First-principles data

formula & symmetry & case & method & remark & defect formation enthalpy ΔHf [eV] \\
\hline
IrWO5 & Amm2, No. 38 & neutral V(O) (next to 1 Ir and 1 W), vs. pure elements, 28 atoms/cell & HSE06 & doubtful: it includes the strain energy of another functional's geometry & 3.3 \\
NiAgCu2 & I4/mmm, No. 139 & neutral H(i), vs. pure elements, 32 atoms/cell & PET-OMat-S (machine-learned potential) & - & 0.2 \\